At the GFN1-xTB (tight binding) level, Ga2PAs (P3m1) (+4.5% biaxial strain in the (0001) plane) shows an atomic volume of 24.8 Å³/atom.
At the GGA-PBEsol level, AgY₂KO₄ (C2/m) (-1.6% biaxial strain in the (010) plane) shows a computed bandgap of 2.08 eV.
At the GGA-PBEsol level, a sheet of SnNb2S6 shows a heat of formation of -0.80 eV/atom.
According to MACE-MPA-0 (machine-learned potential), HfCa₃CAs₂ (P6̄m2) has a min. optical phonon freq. at Γ (imag. as negative) of 13.65 cm-1.
At the GGA-PBEsol level, SnTiBa₂O₆ (Fm3̄m) (+2.4% biaxial strain in the (001) plane) (remark: without LO-TO splitting) shows a top zone-centre optical mode of 726 cm-1.
According to GFN1-xTB (tight binding), ordered Si₀.₁₂₅Ge₀.₈₇₅ (P3m1) (-4.5% uniaxial strain along [0001], other dimensions held) (remark: without LO-TO splitting) has a top zone-centre optical mode of 350 cm-1.
At the AM05 level, Fe₂Mn (Fmmm) shows an atomic volume of 10.7 Å³/atom.
According to SevenNet-0 (machine-learned potential), LiIn₄F₅ (R3̄m) has an atomic volume of 17.3 Å³/atom.
At the WC level, PdCoSi (F4̄3m) shows an average DOS within approximately ±0.2 eV of the Fermi level of 0.620 states/eV per atom and an average Fermi velocity of 4.320 10⁵ m/s.
At the r²SCAN level, Nb₂TaC₃ (P2/m) shows an average DOS within approximately ±0.4 eV of the Fermi level of 0.333 states/eV per atom.
At the GGA-PBEsol level, a sheet of TaMoS4 (on the lattice of TaMoSe4) shows a nearest-neighbor distance averaged over all atoms of 2.439 Å, a thickness between the outermost atoms of 3.035 Å and a mean distance d_avg of the 3 nearest atoms from the S site of 2.452 Å.
According to SevenNet-l3i5 (machine-learned potential), ordered SrHf₀.₅Ti₀.₅O₃ (P4/mmm) (at 12 GPa) has an atomic volume of 12.5 Å³/atom.
According to GGA-PBEsol, Zn₃SeTe₂ (C222₁) has a m_h* (harmonic average over directions) of 0.196 m_0 and a ΔE relative to the I4̄m2 configuration of -4.674 meV atom⁻¹.
According to GGA-PBE, HgSrPCl (Pmm2) has a heat of formation of -0.99 eV/atom.
At the GGA-PBEsol level, ordered Ga₀.₅Al₀.₅P₀.₅Sb₀.₅ (Pmm2) shows a min. optical phonon freq. at Γ (imag. as negative) of 72.69 cm-1.
At the HSE06@PBE level, GaInO₃ (Cm) shows a computed bandgap of 2.51 eV. When GaInO3 (β-Ga2O3 type, C2/m) is measured, the band gap is 3.3 eV (approximate).